Simulation summary

[DFT-r2SCAN] cubic Mg₃InN (Pm3̄m, #221): net magnetic moment = 0.00 μB/atom
[DFT-r2SCAN] Zr2B (R-3m): net magnetic moment = 0.00 μB/atom
[vdW-DF3-opt2] KTa2Te4 (C2/m): net magnetic moment = 0.00 μB/atom
[DFT-HSE06] LiSiS2 (P2/m): net magnetic moment = 0.00 μB/atom
[DFT-HSE06] orthorhombic Cs₂CdTe₂ (Ibam, #72): net magnetic moment = 0.00 μB/atom
[DFT-r2SCAN] triclinic Li₂W₂O₇ (P1̄, #2): net magnetic moment = 0.00 μB/atom
[r2SCAN+rVV10] LaCuOTe (P4/nmm): net magnetic moment = 0.00 μB/atom
[r2SCAN+U+rVV10] triclinic Ca₂Cu(PO₄)₂ (P1̄, #2) (remark: the magnetic order is undecided): net magnetic moment = 0.08 μB/atom
[DFT-r2SCAN] tetragonal Sc₂PdCu₂ (I4/mmm, #139): net magnetic moment = 0.00 μB/atom
[r2SCAN0] trigonal K₃Lu(PO₄)₂ (P3̄, #147): net magnetic moment = 0.00 μB/atom
[r2SCAN+rVV10] Tl2SnSb2S6 (P-3): net magnetic moment = 0.00 μB/atom
[DFT-r2SCAN] cubic Mg₂Hg₂OF₆ (Fd3̄m, #227): net magnetic moment = 0.00 μB/atom
[DFT-r2SCAN] tetragonal CsIrP (P4/nmm, #129): net magnetic moment = 0.00 μB/atom
[DFT-r2SCAN] orthorhombic Th₃WN₆ (Cmc2₁, #36): net magnetic moment = 0.00 μB/atom
[DFT-HSE06] cubic CaPo (Fm3̄m, #225): net magnetic moment = 0.00 μB/atom
[DFT-HSE06] Ba4SrO5 (I4/m): net magnetic moment = 0.00 μB/atom
[DFT-r2SCAN] tetragonal TlCu₄Se₃ (P4/mmm, #123): net magnetic moment = 0.00 μB/atom
[DFT-r2SCAN] triclinic GeSiTe₃ (P1̄, #2): net magnetic moment = 0.00 μB/atom
[DFT-r2SCAN] AsPO5 (P212121): net magnetic moment = 0.00 μB/atom
[DFT-r2SCAN] tetragonal FeNiPt₂ (P4/mmm, #123): net magnetic moment = 1.29 μB/atom
[DFT-r2SCAN] Cu7Ag (Fm-3m): net magnetic moment = 0.00 μB/atom
[DFT-r2SCAN] TiWN2 (P4/mmm): net magnetic moment = 0.00 μB/atom
[DFT-r2SCAN] tetragonal CaPd₄Ge₂ (P4₂/mnm, #136): net magnetic moment = 0.00 μB/atom
[DFT-r2SCAN] rhombohedral Ti₅C₄O (R3̄m, #166): net magnetic moment = 0.00 μB/atom